Compound	Symmetry	System	Functional	Remark	Result
In4GeS4	Pa-3	holes	HSE06	-	thermopower at 600 K for a doping level of 1e+18 cm⁻³ 680 μV K⁻¹; thermopower at 600 K for a doping level of 1e+19 cm⁻³ 482 μV K⁻¹; thermopower at 600 K for a doping level of 1e+20 cm⁻³ 284 μV K⁻¹; thermopower at 600 K for a doping level of 1e+21 cm⁻³ 90 μV K⁻¹
YbAuSb (ytterbium gold antimonide)	P6_3mc, hexagonal	electrons	r2SCAN+SOC	The undoped crystal's own electrons and holes change the coefficient by 10 μV/K or more up to 10²¹ per cm³ at 300 K, up to 10²¹ at 600 K and up to 10²¹ at 900 K, and the second set's often at heavier doping and lower temperature too. Those values hang on the overlap, and on giving electrons and holes the same relaxation time. r2SCAN can close a real gap	maximum power factor divided by relaxation time at 600 K with a Seebeck coefficient magnitude of at least 100 μV/K 57 ×10¹⁰ W/(m K² s)
C6H11N9O10	P2_1, monoclinic	-	r2SCAN+rVV10	-	enthalpy of formation -0.22 eV/atom
YMnSi (yttrium manganese silicide)	P4/nmm, tetragonal	-	r2SCAN	without LO-TO splitting	highest phonon wavenumber at q = 0 (without LO–TO splitting) 307 1/cm